1. HfSn3Se8 [P-4m2], at 8 GPa: PBE+D3(BJ) volumetric strain -11.59 %
2. orthorhombic Pt5Pd4Fe2Mn [Pmm2]: r²SCAN density of electronic states g(E) within roughly 0.4 eV on either side of the Fermi level 0.657 states/eV per atom, spin polarization near the Fermi level -19.41 %, highest spin moment of any atom 4.015 μ_B
3. tetragonal Ti2LaKO6 [P4/mmm], +2% biaxial strain in the (001) plane: r²SCAN theoretical Eg 2.25 eV
4. orthorhombic HfSc2O5 [Cmc2_1]: r²SCAN (remark: doubtful) average electron effective mass 1.81 m_e
5. trigonal Re2S3Se [P3m1]: PBE+D3(BJ) density of electronic states g(E) within roughly 0.2 eV on either side of the Fermi level 0.768 states/eV per atom
6. hexagonal WN [P-6m2], -2.25% biaxial strain in the (0001) plane, other dimensions held: LDA min. optical phonon freq. at Γ (imag. as negative) 533.1 cm-1
7. MoSi2-type Pd2Hf, +2.4% biaxial strain in the (001) plane, other dimensions held: PBE avg. NN distance rNN 2.830 Å, distance from palladium to the closest atom in its first coordination shell 2.818 Å, maximum first-shell Pd–neighbour separation r_max 2.976 Å
8. B20 RuSi: WC atomic volume 13.0 A^3/atom
9. trigonal Mo3WSe2Te6 [P3m1], +1.5% uniaxial strain along [0001]: HSE06@PBE theoretical min. direct gap 1.371 eV
10. tetragonal ZrPbO3 [P4mm], -1% biaxial strain in the (001) plane: PBEsol theoretical min. direct gap 2.665 eV
11. rhombohedral Al2PAs [R3m], -0.5% biaxial strain in the (0001) plane: SevenNet-l3i5 (machine-learned potential) atomic volume 21.9 A^3/atom
12. monoclinic Sc4GeO8 [C2/m]: PBE E_form -3.02 eV per atom